Al4CdO7 (C2/c) by r²SCAN → aa component of the lattice thermal conductivity tensor at 300 K (BTE with r2SCAN force constants) 7.60 W/m·K, phonon thermal conductivity along b at 300 K from r²SCAN Boltzmann transport calculations 7.43 W/m·K, lattice thermal conductivity along [001] at 300 K obtained by solving the BTE with r2SCAN force constants 9.77 W/m·K, κ-weighted median phonon MFP (r2SCAN, BTE, 300 K) 51.7 nm, isotope-pure κph at T = 300 K, averaged over directions (BTE, r2SCAN) 8.49 W/m·K, four-phonon contribution to the total scattering rate of heat-carrying phonons at 300 K (BTE, r2SCAN) 4.7 %
tantalum pentoxide (Pmmn) by r²SCAN → aa component of the lattice thermal conductivity tensor at 300 K (BTE with r2SCAN force constants) 10.19 W/m·K, phonon thermal conductivity along b at 300 K from r²SCAN Boltzmann transport calculations 4.77 W/m·K, lattice thermal conductivity along [001] at 300 K obtained by solving the BTE with r2SCAN force constants 17.51 W/m·K, κ-weighted median phonon MFP (r2SCAN, BTE, 300 K) 15.6 nm, isotope-pure κph at T = 300 K, averaged over directions (BTE, r2SCAN) 10.83 W/m·K, four-phonon contribution to the total scattering rate of heat-carrying phonons at 300 K (BTE, r2SCAN) 10.4 % [experiment: Ta2O5 (phase not stated): thermal conductivity = 0.2 W/(m K) (thin film coating, photothermal displacement)]
double perovskite CaO6Sr2U by r²SCAN → aa component of the lattice thermal conductivity tensor at 300 K (BTE with r2SCAN force constants) 3.15 W/m·K, phonon thermal conductivity along b at 300 K from r²SCAN Boltzmann transport calculations 2.73 W/m·K, lattice thermal conductivity along [001] at 300 K obtained by solving the BTE with r2SCAN force constants 2.91 W/m·K, κ-weighted median phonon MFP (r2SCAN, BTE, 300 K) 38.6 nm, isotope-pure κph at T = 300 K, averaged over directions (BTE, r2SCAN) 2.96 W/m·K, four-phonon contribution to the total scattering rate of heat-carrying phonons at 300 K (BTE, r2SCAN) 14.0 %
CdCsPrTe3 (Cmcm) by r²SCAN+rVV10 → aa component of the lattice thermal conductivity tensor at 300 K (BTE with r2SCAN force constants) 1.37 W/m·K, phonon thermal conductivity along b at 300 K from r²SCAN Boltzmann transport calculations 0.39 W/m·K, lattice thermal conductivity along [001] at 300 K obtained by solving the BTE with r2SCAN force constants 0.87 W/m·K, κ-weighted median phonon MFP (r2SCAN, BTE, 300 K) 13.8 nm, isotope-pure κph at T = 300 K, averaged over directions (BTE, r2SCAN) 0.88 W/m·K, four-phonon contribution to the total scattering rate of heat-carrying phonons at 300 K (BTE, r2SCAN) 13.3 %
Mg3MoN4 (Pmn21) by r²SCAN → aa component of the lattice thermal conductivity tensor at 300 K (BTE with r2SCAN force constants) 41.25 W/m·K, phonon thermal conductivity along b at 300 K from r²SCAN Boltzmann transport calculations 33.99 W/m·K, lattice thermal conductivity along [001] at 300 K obtained by solving the BTE with r2SCAN force constants 43.06 W/m·K, κ-weighted median phonon MFP (r2SCAN, BTE, 300 K) 146.2 nm, isotope-pure κph at T = 300 K, averaged over directions (BTE, r2SCAN) 42.49 W/m·K, four-phonon contribution to the total scattering rate of heat-carrying phonons at 300 K (BTE, r2SCAN) 2.5 %
K4BeAs2 (R-3m) by r²SCAN+rVV10 → aa component of the lattice thermal conductivity tensor at 300 K (BTE with r2SCAN force constants) 1.48 W/m·K, phonon thermal conductivity along b at 300 K from r²SCAN Boltzmann transport calculations 1.48 W/m·K, lattice thermal conductivity along [001] at 300 K obtained by solving the BTE with r2SCAN force constants 1.25 W/m·K, κ-weighted median phonon MFP (r2SCAN, BTE, 300 K) 14.0 nm, isotope-pure κph at T = 300 K, averaged over directions (BTE, r2SCAN) 1.41 W/m·K, four-phonon contribution to the total scattering rate of heat-carrying phonons at 300 K (BTE, r2SCAN) 13.1 %
La6IrO12 (R-3) by r²SCAN (remark: without scattering by spins) → aa component of the lattice thermal conductivity tensor at 300 K (BTE with r2SCAN force constants) 3.71 W/m·K, phonon thermal conductivity along b at 300 K from r²SCAN Boltzmann transport calculations 3.71 W/m·K, lattice thermal conductivity along [001] at 300 K obtained by solving the BTE with r2SCAN force constants 4.68 W/m·K, isotope-pure κph at T = 300 K, averaged over directions (BTE, r2SCAN) 4.03 W/m·K, largest eigenvalue of κ_lat (r2SCAN, phonon BTE, T = 300 K) 4.68 W/m·K
terbium(III) telluride (Fddd) by r²SCAN → aa component of the lattice thermal conductivity tensor at 300 K (BTE with r2SCAN force constants) 2.08 W/m·K, phonon thermal conductivity along b at 300 K from r²SCAN Boltzmann transport calculations 2.30 W/m·K, lattice thermal conductivity along [001] at 300 K obtained by solving the BTE with r2SCAN force constants 2.07 W/m·K, κ-weighted median phonon MFP (r2SCAN, BTE, 300 K) 70.8 nm, isotope-pure κph at T = 300 K, averaged over directions (BTE, r2SCAN) 2.16 W/m·K, 4ph share of heat-carrying phonon scattering at T = 300 K in r2SCAN 5.16 %